Simulation summary

compound  case  method  remark  energy of the pre-reaction complex relative to the gas-phase molecule and the bare glass [eV]
MgAl2O4 with an amorphous structure  reaction Mg-O + H2O → Mg-OH + H-O of one molecule with one Mg-O bond, a single bond of length 2.27 Å selected for low TS energy, target Mg bound to 5 O, departing O bound to 2 Al plus 2 Mg at 86°, 89° and 127° from the bond  r2SCAN on r2SCAN+rVV10 geometries  not checked against measurements; a learned potential made the glass; other bonds change too; the search is unsure in glasses with a metal  -0.07
Si2N2O with an amorphous structure  reaction Si-O + NH3 → Si-NH2 + H-O of one molecule with one Si-O bond, representative scissile bond of 1.61 Å, attacked Si center bearing 3 O and 1 N, departing O 2-fold coordinated by Si with a bond angle of 122°  r2SCAN+rVV10  not checked against measurements; a learned potential made the glass; other bonds change too  0.16